Simulation summary

When the reaction Si-H* + BCl3 → Si-BCl2* + HCl on H/Si(110) (1 H on each first-layer Si) (in-plane cell area 1.25 nm², pressure of the gas 10 Pa) is calculated with transition-state theory on ωB97M-V//r2SCAN+rVV10 (remark: r2SCAN+rVV10 missed its lab check on sticking probabilities; with estimated vibrations), the log10 k_fwd (k_fwd in s⁻¹, adsorbed reactant) at 250 °C is -9.7.